When an O atom (bonded to 1 In, 1 Ga and 2 Zn; 3.01 Å from the defect) at an O vacancy with one H 4.8 Å away (charge -1; as H on metal; the missing O was bonded to 1 In and 2 Zn; the metals nearest to the vacant site are In at 1.4 Å, Zn at 2.0 Å, Zn at 2.5 Å, Zn at 3.1 Å and Zn at 3.3 Å) in amorphous In-Ga-Zn-O (In:Ga:Zn = 1:1:2) is calculated with LAK on r2SCAN geometries (remark: such values missed their lab check; a learned potential made the glass; metals trap two of the electrons, and in HSE06 such forms are almost never as stable as charge +1), the C_Q(¹⁷O) is -2.58 MHz.